{"formula": "gallium aluminum telluride Ga2AlTe3", "sg": "C2/m", "xc": "r²SCAN+rVV10", "m_dh* [m0]": 1.1, "valence band effective density of states N_v at 300 K [cm⁻³]": 3e+19, "splitting of the top two valence bands [eV]": 0.10}
{"formula": "tin oxide Sn3O4", "sg": "P21/c", "xc": "r²SCAN+rVV10", "m_dh* [m0]": 3.7, "valence band effective density of states N_v at 300 K [cm⁻³]": 1.8e+20, "splitting of the top two valence bands [eV]": 0.00}
{"formula": "Au2SeS", "sg": "Cm", "xc": "r²SCAN+rVV10", "m_dh* [m0]": 1.0, "valence band effective density of states N_v at 300 K [cm⁻³]": 2.7e+19, "splitting of the top two valence bands [eV]": 0.59}
{"formula": "InCrS3", "sg": "Cmc21", "xc": "r²SCAN+rVV10", "m_dh* [m0]": 1.1, "valence band effective density of states N_v at 300 K [cm⁻³]": 2.8e+19, "valence-band separation E_v1 − E_v2 within the VBM spin channel [eV]": 0.27}
{"formula": "rubidium tin fluoride RbSnF3", "sg": "Pmmn", "xc": "r²SCAN+rVV10", "m_dh* [m0]": 5.5, "valence band effective density of states N_v at 300 K [cm⁻³]": 3.3e+20, "splitting of the top two valence bands [eV]": 0.23}
{"formula": "molybdenum oxide MoO3", "sg": "Pc", "xc": "r²SCAN+rVV10", "m_dh* [m0]": 4.8, "valence band effective density of states N_v at 300 K [cm⁻³]": 2.6e+20, "splitting of the top two valence bands [eV]": 0.45}
{"formula": "NbOCl2", "sg": "C2", "xc": "r²SCAN+rVV10", "m_dh* [m0]": 26, "valence band effective density of states N_v at 300 K [cm⁻³]": 3.4e+21, "splitting of the top two valence bands [eV]": 1.82}
{"formula": "silver nickel chloride AgNiCl4", "sg": "P2/m", "xc": "r²SCAN+U+rVV10", "m_dh* [m0]": 2.9, "valence band effective density of states N_v at 300 K [cm⁻³]": 1.3e+20, "valence-band separation E_v1 − E_v2 within the VBM spin channel [eV]": 0.06}